Calculated properties

Calculations on Ga1 In1 N2 in R-3m with PBE yield a cell parameter a of 3.175 Å, a c-axis length of 15.63 Å, a ρ_calc of 7.762 g/cm3, a mean NN distance of 2.215 Å and a shortest distance between gallium and a neighbouring atom of 2.179 Å.

Calculations on Ga1 In1 Se1 Te1 in Ima2 with PBE yield a cell parameter a of 6.591 Å, a lattice parameter b of 8.442 Å, a c-axis length of 8.399 Å, a ρ_calc of 5.559 g/cm3, a mean NN distance of 2.727 Å and a shortest center-to-vertex distance in the Te coordination polyhedron of 2.680 Å.

Calculations on cubic BaCl2 in Fm-3m with PBEsol yield a cell parameter a of 7.266 Å, a ρ_calc of 3.605 g/cm3 and a mean NN distance of 3.146 Å. Experimentally, BaCl2 (Fm-3m) has a = 7.34 Å (fluorite). Experimentally, BaCl2 (α, Pnma) has a density of 3.86 g/cm³.

Calculations on MoWO5 in I4mm (at 10 GPa) with PBE yield a cell parameter a of 5.245 Å, a c-axis length of 8.458 Å, a ρ_calc of 5.135 g/cm3 and a mean NN distance of 1.848 Å.

With PBEsol, we obtain for Ge2 Pd3 Pt1 Si2 in Pm a cell parameter a of 5.670 Å, a lattice parameter b of 3.531 Å, a c-axis length of 6.099 Å, a ρ_calc of 9.734 g/cm3, a mean NN distance of 2.461 Å and a conventional unit cell angle β of 90.01 degrees.

Calculations on Ag2 Br3 in R-3c with PBE yield a cell parameter a of 7.028 Å, a c-axis length of 19.12 Å, a ρ_calc of 5.548 g/cm3 and a mean NN distance of 2.797 Å.

Calculations on Cd1 Hg1 Se1 Te1 in Pmm2 with r2SCAN yield a cell parameter a of 4.513 Å, a lattice parameter b of 4.517 Å, a c-axis length of 6.333 Å, a ρ_calc of 6.682 g/cm3 and a mean NN distance of 2.724 Å.

With r2SCAN, we obtain for Ga1 K1 Se2 in I-42d a cell parameter a of 7.276 Å, a c-axis length of 8.718 Å, a ρ_calc of 3.839 g/cm3, a mean NN distance of 2.628 Å, a shortest center-to-vertex distance in the Ga coordination polyhedron of 2.417 Å and a d_max from Ga to its first coordination shell of 2.417 Å.

Calculations on Ge6 Si1 Sn1 in Cm (+1.5% biaxial strain in the (001) plane) with PBEsol yield a cell parameter a of 15.32 Å, a lattice parameter b of 4.123 Å, a c-axis length of 7.009 Å, a ρ_calc of 4.962 g/cm3, a mean NN distance of 2.472 Å and a shortest center-to-vertex distance in the Sn coordination polyhedron of 2.555 Å.

With PBE, we obtain for Al1 Ga1 Se3 in C2/m (at 0.5 GPa) a cell parameter a of 16.39 Å, a lattice parameter b of 3.844 Å, a c-axis length of 7.440 Å, a ρ_calc of 4.848 g/cm3, a mean NN distance of 2.462 Å and a shortest center-to-vertex distance in the Se coordination polyhedron of 2.400 Å.

With r2SCAN, we obtain for Au4 Sb1 Sn1 in R3 (at 8 GPa) a cell parameter a of 5.454 Å, a c-axis length of 13.56 Å, a ρ_calc of 14.66 g/cm3, a mean NN distance of 2.810 Å, a shortest center-to-vertex distance in the Sb coordination polyhedron of 2.827 Å and a volume strain εV of -6.806 %.

With PBE, we obtain for Cd1 Hg1 Se2 in P-4m2 a cell parameter a of 4.413 Å, a c-axis length of 6.216 Å, a ρ_calc of 6.460 g/cm3, a mean NN distance of 2.693 Å, a shortest center-to-vertex distance in the Se coordination polyhedron of 2.686 Å and a d_max from Se to its first coordination shell of 2.711 Å.